First-principles data

crystal & symmetry & case & theory & remark & result \\
\hline
substitutional Mg–Hf pair on Al sites at the 180° (21-30) domain wall of wurtzite AlN & - & IDB* inversion domain boundary, kinks every 2½ unit cells, wall step by motion of these kinks, defect charge 0, positions (0.333, 0.667, 0) and (-0.667, -0.333, 0) in units of the nonpolar parent's lattice vectors, 1 defect per 82 Å² of wall & r²SCAN+rVV10 & not checked against measurements & binding energy between defect and domain wall, E$_{b}$ > 0 for attraction 0.044 eV; defect energy offset between the two domains, magnitude 0.000 eV \\
dissociative attachment process e + Si$_{2}$H$_{3}$ → H⁻ + SiH$_{2}$Si in the gas phase & - & parent molecule: disilenyl radical & B2GP-PLYP-D3(BJ)//ωB97X-D3(BJ) & not checked against measurements & thermodynamic threshold (T = 0 K) 2.21 eV \\
Ir-Al compound Ir$_{2}$Al$_{9}$ & P2$_{1}$/c & crystal structure from r²SCAN, cell edges a, b, c in order of increasing length & HSE06 + Boltzmann transport with a constant relaxation time & the same calculation in r2SCAN missed its lab check on Hall coefficients for a constant mean free path; a component's sign depends on the scattering that is assumed & direction-averaged ordinary low-field Hall coefficient R$_{H}$ at 295 K (negative for electrons) 1.73 ×10⁻¹⁰ m³/C \\
titanium silicide (TiSi) & Pnma & B$_{Si}$ & RPBE + defect scattering theory & not checked against measurements; only the initial slope, as a whole at.% may add far less & isotropic average of the dilute-limit defect resistivity per at.% 6.26 μΩ cm per at.% \\
monoclinic ZrO2 & P21/c & Fe on Zr's site, charge +2, spin 3, about C1 symmetry, nucleus: O with 1 Fe at 2.21 Å and 2 Zr at 2.25 to 2.30 Å, 2.21 Å from the atom with the most spin & PBEsol on HSE06 geometries & not a gapped ground state in this method & isotropic ¹⁷O hyperfine constant A$_{iso}$ -13.0 MHz; anisotropic ¹⁷O hyperfine coupling constant b (A∥ = a + 2b) -13.1 MHz; ¹⁷O quadrupolar coupling constant C$_{Q}$ -8.39 MHz; net spin within the atom's Voronoi cell 0.795 electrons \\
ring opening of adsorbed cyclo[CCCHCHCH] to CHCHCHCC* on Mo(111) & - & - & harmonic transition-state theory on RPBE//rev-vdW-DF2 & - & log10(k$_{1}$/s⁻¹), forward step, T = 200 °C 3.4; log10(k$_{1}$/s⁻¹), forward step, T = 300 °C 5.2; log10(k$_{1}$/s⁻¹), forward step, T = 400 °C 6.4; base-10 logarithm of the reverse reaction rate constant in s⁻¹ at 300 °C 3.1 \\
dissociative attachment process e + MoF$_{3}$(NH$_{2}$) → F⁻ + MoF$_{2}$(NH$_{2}$) in the gas phase & - & - & r²SCAN-D4//ωB97X-D3(BJ) & not checked against measurements & thermodynamic threshold (T = 0 K) 1.46 eV \\
the gas-phase reaction Sc2Br6 → 2 ScBr3 & - & - & PBE0-D3(BJ) & not checked against measurements & ΔH$_{diss}$ at 298 K 191.2 kJ/mol; entropy of reaction at 298 K and 1 bar 179 J/(mol K) \\
bare TiN(100) surface & - & C atom (bonded to 3 H and C) of intact adsorbed acetic acid, θ = 0.86 nm⁻² & PBEsol ΔSCF on r²SCAN+rVV10 geometries & its lab check passed, but had no case like this; the hole is probably overscreened in this small cell; a charge-transfer final state, so the main line may lie higher & C 1s BE (vs. E$_{F}$, one-point calibration to experiment) 286.77 eV \\
B4 Cl5 La4 & C2/m & r2SCAN-optimized geometry with lattice parameters b < c < a & DFT (r2SCAN) & - & v$_{F}$ (Fermi-surface average) 7.26 ×10⁵ m/s \\
the gas-phase dissociative ionization e⁻ + AlF(NH2) → Al(NH2) + F⁺ + 2 e⁻ & - & - & r²SCAN-D4//ωB97X-D3(BJ) & not checked against measurements & thermodynamic threshold (T = 0 K) 22.70 eV \\
amorphous Ga-Zn oxide (Ga:Zn = 5:1) & - & Ga atom (bonded to 5 O; 3.66 Å from the defect) at interstitial H (charge -1; as a hydroxyl; nearest metals Ga at 2.4 Å, Ga at 2.6 Å, Ga at 2.6 Å, Ga at 2.8 Å and Zn at 2.8 Å) & DFT (r2SCAN) & not checked against measurements; a learned potential made the glass; it may ionize in a larger cell; metals trap two of the electrons, and in HSE06 such forms are almost never as stable as charge +1; includes a lasting rearrangement of the glass; without the cell's charged background, about 0.2 eV higher per unit of positive charge; with the core hole its sign may differ & Ga 1s XPS binding energy shift (initial-state approximation) referenced to the mean of all Ga sites in the defect-free film 0.27 eV; ΔE$_{B}$(Ga 1s, initial state) with respect to the same site in the defect-free cell 0.14 eV \\
α-quartz SiO2 & P3221 & Pd on Si's site, in its lowest form at each charge & hybrid DFT (HSE06) & the supercell may bias an open shell's anisotropy; not checked against measurements & dE_f/dε_∥ ((001) biaxial strain, tension positive, charge state -1, E$_{F}$ = E$_{VBM}$) -74 meV/%; strain derivative of the defect formation energy for uniaxial stress along [100] (tensile strain positive), charge state -1, E$_{F}$ at the VBM, minimum over defect orientations -48 meV/%; upper limit over orientations of the formation energy vs. tensile strain slope, uniaxial stress along [100], charge -1, Fermi energy at the valence band edge -11 meV/% \\
amorphous Ta$_{2}$O$_{5}$ surface bearing 4.7 OH groups per nm² & - & (dimethylamino)trimethylsilane adsorbed, supercell area 1.27 nm², p$_{gas}$ = 10 Pa & transition-state theory on rev-vdW-DF2//r²SCAN+rVV10 & not checked against measurements; one patch of a glass that a learned potential made; the slab has a lower form & log10 θ$_{eq}$ of the intact molecule at 250 °C, neglecting reactions -6.7 \\
Cu & Fm-3m & (111) cleavage through a layer of substitutional Ti on Cu sites, titanium sheet concentration 4.52/nm², equivalent to 1 in every 4 primitive planar cells, neutral supercell, split at an interlayer distance of 2.06 Å & DFT (r2SCAN) & this method missed its lab check & E$_{seg}$ per Ti atom (bulk → relaxed cleavage surface, negative values weaken cohesion) -0.13 eV; relative change in relaxed work of separation with respect to the pure crystal -2.9 % \\
H at the coincidence interface of Ir(111) with two sheets of graphene & - & one solute atom per 0.83 nm², matched at 13:16 surface cells, rotated by 13.9°, graphene strained by -0.5% and -0.5% & rev-vdW-DF2 & the same calculation in r2SCAN missed its lab check; an idealized interface, with no sites tried inside the graphene & change in ideal cleavage energy per impurity atom with the impurity staying on graphene (Rice–Wang, negative if weakening) 1.87 eV \\
gas-phase dissociation Nb(SH)4⁻ → Nb(SH)3⁻ (rearranged) + SH & - & - & ωB97M-V//ωB97X-D3(BJ) & not checked against measurements; a ground state's spin is unsure & energy change on dissociation at 0 K 2.25 eV \\
an extra Co atom in amorphous HfO2 & - & charge 0, mean over cells & HSE06 on r²SCAN geometries & not checked against measurements; a learned potential made the glass; a lower path may be missing & E$_{m}$ for migration 10 Å away from the lowest-energy site 2.05 eV \\
Ru(0001) (clean surface) & - & surface Ru atom (bonded to H and 9 Ru; level with the adsorbate-free surface's top heavy atom; one of 4 alike) beside reacted Mo(C6H6)2 (split into C12H10Mo (on Ru) and 2 × H (on Ru)), θ = 0.99 nm⁻² & RPBE ΔSCF on r²SCAN+rVV10 geometries & its lab check passed, but had no case like this; other products may be lower & Ru 3d5/2 BE (vs. E$_{F}$, one-point calibration to experiment) 279.66 eV; E$_{B}$(Ru 3d5/2) − E$_{B}$(substrate Ru 3d5/2) -0.33 eV \\
CaTiO$_{3}$ perovskite with 2 Al on Ti sites and 1 oxygen vacancy per 8 f.u. & - & lowest-energy configuration found, zero stress, space group P1 & DFT-PBEsol & not checked against measurements & computed bandgap energy 2.30 eV \\
Al_Zr–V_O pair at the 180° domain wall lying in the (100) plane of the polar o-phase (Pca2₁) of ZrO$_{2}$ & - & with the tetragonal pattern reversed and the polar layers in register, charge +1, defect at (0, 0, 0) and (0.25, -0.25, 0.25) of the non-polar parent's cell, 3-fold O site, one defect per 51 Å² of wall & r²SCAN+rVV10 & not checked against measurements; the defect changes its form as the wall passes; a layer can be half reversed, so the wall's places are only nominal; uncorrected for its images' field, which can attract the wall & binding energy between defect and domain wall, E$_{b}$ > 0 for attraction 0.987 eV \\
reaction Bi(OH)$_{2}$(g) + e⁻ → Bi(OH)(g) + OH⁻(g) & - & - & CCSD(T)//ωB97X-D3(BJ) & not checked against measurements & thermodynamic threshold (T = 0 K) 0.93 eV \\
the gas-phase reaction Hf(NHMe)4 → HfH(NHMe)3 + HN=CH2 & - & - & r²SCAN-D4//PBE0-D3(BJ) & not checked against measurements; the saddle lies below the separated products & one-step activation enthalpy at 298 K 167.2 kJ/mol \\
free-standing 2H-MoSe$_{2}$ monolayer with an adsorbed Bi atom & - & - & r²SCAN+rVV10 & not checked against measurements & binding energy of the free neutral atom to the sheet (positive if bound) 0.33 eV \\